## amorphous In-Ga-Zn-O (In:Ga:Zn = 1:3:6), O atom (bonded to 1 Ga and 2 Zn; 2.96 Å from the defect) at an O vacancy (charge 0; the missing O was bonded to 1 Ga and 3 Zn; nearest metals Zn at 1.7 Å, Zn at 1.7 Å, Zn at 1.9 Å, Ga at 2.1 Å and Ga at 3.3 Å)
HSE06 on r²SCAN geometries results
remark: such values missed their lab check; a learned potential made the glass
¹⁷O NMR quadrupolar coupling parameter C_Q: 5.42 MHz

## amorphous Ga-Zn-O with Ga:Zn = 2:1, O atom (bonded to 2 Ga and 1 Zn; 2.72 Å from the defect) at an O vacancy holding two H (charge +2; as one H on metal and a hydroxyl; the missing O was bonded to 2 Ga and 2 Zn; nearest metals Ga at 1.7 Å, Ga at 2.3 Å, Zn at 2.4 Å, Zn at 2.5 Å and Ga at 3.5 Å)
LAK on r²SCAN geometries results
remark: such values missed their lab check; a learned potential made the glass
¹⁷O NMR quadrupolar coupling parameter C_Q: 4.50 MHz